First-principles data

With PBE+D3(BJ), we obtain for β-BiI (+1.5% uniaxial strain along [100]) a hole mass (harmonic mean over directions) of 0.656 m_e, an energy relative to the unstrained cell of 0.377 meV/atom and a uniaxial stress, positive in tension of 0.211 GPa.